Si(100)-(2×1):H,OH with one of each on every dimer and all OH along the same edge of the row, surface Si atom (bonded to O and 2 Si, and to F of the adsorbate; 1.5 Å below the adsorbate-free surface's top heavy atom) beside reacted hexafluorobutadiene (split into C4F5 (on Si) and F (on Si)), coverage 0.85 × 10¹⁴ cm⁻²
functional: r2SCAN on r2SCAN+rVV10 geometries
remark: other products may be lower
atoms-in-molecules (AIM) charge on Si in the ground state: 1.55 e
Bader atomic charge q(Si) in the core-hole final state, hole charge counted: 0.86 e

aqueous oxidation of the Si-B bond of Si(OH)3-BH3⁻ (a cluster model of boron-doped silicon) by peracetic acid, 3 additional explicit water molecules, 1 M etchant, single-step oxidation
functional: LC-ωPBE-D3(BJ)/SMD//B3LYP-D4
remark: this method missed its lab check
Gibbs free energy of the reactant complex relative to the separated reactants at 25 °C: 18.5 kJ mol⁻¹
ΔG(separated reactants → TS, 25 °C) for concerted formation of Si–O and B–O and cleavage of Si–B and O–O: 130.2 kJ mol⁻¹
G(product complex) − G(separated reactants) at 25 °C: -485.4 kJ mol⁻¹

amorphous In-Ga-Zn-O (In:Ga:Zn = 2:1:2), Ga atom (neighbours O at 1.84, 1.91, 2.07 and 2.20 Å; H at 1.68 Å; nearest metal Zn at 2.91 Å; 1.68 Å from the defect) at an O vacancy holding one H (charge +1; as H on metal; the missing O was bonded to 1 In, 1 Ga and 1 Zn; nearest metals Ga at 1.8 Å, Zn at 1.9 Å, In at 2.2 Å, In at 3.5 Å and Ga at 3.5 Å)
functional: HSE06 ΔSCF on r2SCAN geometries
remark: not checked against measurements; a learned potential made the glass; without the cell's charged background, about 0.2 eV higher per unit of positive charge
ΔE<sub>B</sub>(Ga 2p) with respect to the pristine-film Ga average: 0.31 eV

decomposition of adsorbed AlH<sub>2</sub>(hfac) to adsorbed AlH<sub>2</sub> and adsorbed hfac on Rh(111), hfac: hexafluoroacetylacetonate
functional: harmonic transition-state theory on rev-vdW-DF2
remark: this method missed its lab check on barriers; a bond is so stretched that an adsorbate may be little more than its pieces; only an estimate, as no saddle converged
log10 of the reverse rate constant in s⁻¹ at 300 °C, per site at unit coverages: 8.3

gaseous TiCpBr2⁻, triplet, anion of: dibromo(cyclopentadienyl)titanium
functional: ωB97M-V//ωB97X-D3(BJ)
remark: the singlet is spin-contaminated, so the true gap is probably about twice this
singlet energy relative to the triplet (without ZPE): 0.32 eV

Ir monomer on Al(111)
functional: transition-state theory on r2SCAN+rVV10
remark: this method missed its lab check on barriers; the adatom is metastable, as it's lower once it enters or rearranges the surface; the prefactor is assumed, and may be tenfold off
single-path hopping rate in the most favorable direction at 25 °C: 4.1e+09 s⁻¹
single-path hopping rate in the most favorable direction at 100 °C: 2.2e+10 s⁻¹
single-path hopping rate in the most favorable direction at 250 °C: 1.7e+11 s⁻¹
single-path hopping rate in the most favorable direction at 400 °C: 5.5e+11 s⁻¹

Si0.5Ge0.5(100)-(2×1), with one H on each dimer atom, reaction Si-H* + SiH(NMe2)3 → Si-SiH(NMe2)2* + HNMe2 (ligand exchange on a hydrogen-ended surface), 1.22 nm² cell
functional: RPBE//r2SCAN+rVV10
remark: not checked against measurements; includes a rearrangement after desorption; one random arrangement of the alloy
energetic span of the reaction path, desorption included (largest rise from any state to a later one): 1.80 eV

ScF<sub>3</sub>(100) at its fivefold site, reaction Sc* + 3 F* + HBr(g) → Sc vacancy + ScF2Br(g) + HF(g) at a top Sc atom (originally bonded to 5 F), A = 1.62 nm² per surface cell
functional: ωB97M-V//r2SCAN+rVV10
remark: r2SCAN+rVV10 missed its lab check on which materials etch; the vacancy's form may be peculiar to r2SCAN+rVV10
overall reaction energy per removed atom: 5.52 eV

cubic iridium [Fm-3m], suspended (110)-oriented film, 1.09 nm in thickness,, 8 layers of atoms, upper face decorated with ordered fluorine adatoms (9.5 nm⁻²), J ∥ [1-10], T = 300 K
functional: DFT (r2SCAN)
remark: not checked against measurements; magnetic here, unlike the bulk, perhaps spuriously; functionals differ widely on its moments; for the clean film: a lower magnetic state may have been missed
ballistic conductance relative to the clean film along the same crystal direction: 0.826

amorphous In-Ga-Zn-O (In:Ga:Zn = 2:2:1), Zn atom (bonded to 4 O at 1.93 to 2.06 Å), melt-quench model no. 2, without defects
functional: r2SCAN with semicore states
remark: such values missed their lab check; a learned potential made the glass
zinc-67 quadrupolar coupling C_Q: -12.8 MHz

clean Si0.75Ge0.25(001)-2×1, band of the Si-Ge stretch of GeH3 bonded to Si (mixed with the motion of the slab's own bonds; one mode per cell) at the reacting site after the step GeH4(g) → GeH3* + H* (at the two atoms of one dimer (bare Si and bare Si)), 2.4 nm² cell
functional: r2SCAN+rVV10
remark: the product may have lower forms
mean bond length ⟨r⟩ of the stretching bonds: 2.373 angstrom
Cartesian interatomic force constant along the bond: 8.6 eV/Å²
relative contribution of the named vibration to the band: 48 %

beta-gallia, Si<sub>Ga</sub>, Ga tetrahedral site, q = +1, defect density 1e20 cm⁻³, without phonon–carrier scattering
functional: PBEsol (partly with r2SCAN force constants) + T-matrix and Boltzmann transport
remark: the same calculation in r2SCAN missed its lab check on dopants that give free carriers; the defect's scattering is probably a little low
average phonon-defect scattering rate at 1.5 THz due to force-constant changes only: 1.0 ns⁻¹
average phonon-defect scattering rate at 2 THz due to force-constant changes only: 8.7 ns⁻¹
average phonon-defect scattering rate at 3 THz due to force-constant changes only: 40 ns⁻¹
average phonon-defect scattering rate at 4 THz due to force-constant changes only: 52 ns⁻¹
average phonon-defect scattering rate at 6 THz due to force-constant changes only: 58 ns⁻¹

aqueous-phase scission of the germanium–oxygen bond in Ge(OH)<sub>3</sub>-OGe(OH)<sub>3</sub> (a molecular model for GeO<sub>2</sub>) by the Cl⁻ ion, associative pathway, 3 additional explicit waters, etchant concentration 1 mol/L
functional: ωB97M-V/SMD//B3LYP-D4
remark: this method missed its lab check
Gibbs free energy of the reactant complex relative to the separated reactants at 25 °C: -0.7 kJ mol⁻¹
activation free energy from the separated reactants to the first transition state (Ge–Cl bond formation) at 25 °C: 23.8 kJ mol⁻¹
ΔG(INT) vs. separated reactants (adduct, 25 °C): 16.2 kJ mol⁻¹
Gibbs energy of the Ge–O cleavage transition state (TS2) at 25 °C measured from the reactants at infinite separation: 70.7 kJ mol⁻¹
G(product complex) − G(separated reactants) at 25 °C: 21.2 kJ mol⁻¹

the aqueous oxidation of the Si-Si bond of SiH2(OH)-Si(SiH3)3 (a cluster model of silicon) by H2O2, 3 further explicit waters, etchant at 1 mol/L, multistep oxidation
functional: LC-ωPBE-D3(BJ)/SMD//B3LYP-D4
remark: this method missed its lab check; a structure keeps a stray imaginary mode
Gibbs energy change from the separated reactants to the first intermediate (adduct) at 25 °C: 74.5 kJ mol⁻¹

N on O's site in amorphous In-Ga-Zn oxide (In:Ga:Zn = 2:1:1), at an O site originally bonded to Ga at 1.79 Å, Zn at 1.93 Å, In at 2.08 Å
functional: DD-PBE0
remark: a learned potential made the glass; not checked against measurements, and a related check on crystals missed; one site in one model
E<sub>CBM</sub> - E(+1/-1): 0.68 eV
E(+1/-1) - E<sub>VBM</sub>: 2.52 eV

In [I4/mmm], body-centred tetragonal structure, in tension along [001], other stresses relaxed
functional: DFT (r2SCAN)
remark: in r2SCAN the structure is unstable, or nearly so, even before it's strained
strain energy at 30% tensile strain: 105.3 meV atom⁻¹
strain energy at 32.5% tensile strain: 120.9 meV atom⁻¹
strain energy at 35% tensile strain: 136.9 meV atom⁻¹
strain energy at 37.5% tensile strain: 153.0 meV atom⁻¹
strain energy at 40% tensile strain: 169.2 meV atom⁻¹
strain energy at 42.5% tensile strain: 185.4 meV atom⁻¹

hydroxylated α-cristobalite SiO<sub>2</sub>(101) surface with a single-silanol density of 4.9 OH/nm², etch step (*CH2)2(*O)SiF + HCl(g) → (*CH2)(*O)SiClF + *CH3 (HCl breaking the Si-C back bond; CH2 in place of two of the site's O neighbours), A = 1.63 nm² per surface cell
functional: RPBE//r2SCAN+rVV10
remark: not checked against measurements
binding energy of the reactant on the surface before reaction (negative if bound): -0.16 eV
reaction energy ΔE<sub>r</sub> from the isolated reactants to the product: 0.52 eV
reaction energy from the separated reactants to the product, at the best site found: 0.54 eV

Si(SiCl<sub>3</sub>)Cl<sub>2</sub>(g) dissociating to SiCl<sub>2</sub>(g) and SiCl<sub>3</sub>(g)
functional: B2GP-PLYP-D3(BJ)//ωB97X-D3(BJ)
remark: not checked against measurements
bond dissociation energy D_0: 1.61 eV

fluorinated monoclinic HfO2(-111), with 18.3 F per nm², reaction Hf(CH3COO)2* + F* + CH3COOH(g) → Hf(CH3COO)3* + HF(g) at a top Hf atom (originally bonded to already come out onto the surface, 6.3 Å from its site, and has 6 F), in a rebuilt form of the surface, 1.31 nm² cell
functional: ωB97M-V//r2SCAN+rVV10
remark: not checked against measurements; crowded by its periodic images; includes a rearrangement of the surface; the surface has many rebuilt forms, and lower ones may exist; the surface is metastable, as it has a lower form
reaction energy of the ligand uptake step: -0.73 eV

COOH* → COH* + O* on Mo(321)
functional: RPBE//rev-vdW-DF2
activation barrier relative to the adsorbed reactant: 0.95 eV

W substituting for Ga, with H added, near the a-Al<sub>2</sub>O<sub>3</sub>/a-InGa<sub>3</sub>Zn<sub>2</sub>O<sub>8</sub> interface, a-InGa<sub>3</sub>Zn<sub>2</sub>O<sub>8</sub> side of interface 1, d = 0.6 Å
functional: DFT (r2SCAN)
remark: one site in one model; includes a wider rearrangement of the stack; not checked against measurements
H binding energy at fixed charge state q = +2 (free-atom reference, positive = bound): 2.93 eV

bare Mo(110) surface against an AlN(0001) surface with mixed NH<sub>2</sub>/NH<sub>3</sub> termination, three NH<sub>2</sub> for every NH<sub>3</sub> on the top Al atoms, initial uptake of Mo(C6H6)2 with no inhibitor, partial pressure of the precursor: 10 Pa
functional: transition-state theory on optB88-vdW//r2SCAN+rVV10 (no better than guessing on published processes)
remark: r2SCAN+rVV10 missed its lab check on sticking probabilities; first steps on ideal surfaces, not a film's selectivity; this approach missed its lab check on selectivity; uptake on AlN is rough; uptake on Mo(110) may be too high
log10 of the relative uptake rate on Mo(110) versus AlN at 150 °C: 18.7
log10 of the relative uptake rate on Mo(110) versus AlN at 250 °C: 15.9
log10 of the relative uptake rate on Mo(110) versus AlN at 350 °C: 14.0

cubic cobalt monoaluminide [Pm-3m], O atoms dispersed at random in the lattice interstices, 2.8 defects per 100 lattice sites, static lattice, directionally averaged
functional: PBEsol + Kubo-Greenwood
remark: not checked against measurements; the interstitials may not be on their most stable site; another site could change it twofold or more
ρ<sub>res</sub>: 98.5 μΩ-cm
specific residual resistivity of the defects ρ<sub>0</sub>/c: 35 μΩ cm per % of sites

carbon dangling bond back-bonded to three silicon atoms near the interface of SiO<sub>2</sub> with the (1-100) face of 4H-SiC, interface 2, 1.4 Å inside the 4H-SiC
functional: hybrid DFT (HSE06)
remark: one site in one model
net spin magnetic moment in charge state +1: 0.00 μ_B
distance from the C atom to its nearest bonded neighbor, Si, in the +1 charge state: 1.867 angstrom
IAO charge of the C atom, charge state +1: -0.58 e